Calculated properties

We ran r2SCAN on HSE06 geometries on a Cr_Ga center in hexagonal gallium nitride (charge +1, spin 1, about C3v symmetry, nucleus: Ga with 4 N at 1.94 to 1.99 Å, 3.2 Å from the atom with the most spin, mean of 3 alike) and found that its nuclear quadrupole coupling constant (NQCC) of gallium-69 is 13.5 MHz and its spin density integrated over the atom's Voronoi cell is 0.007 electrons.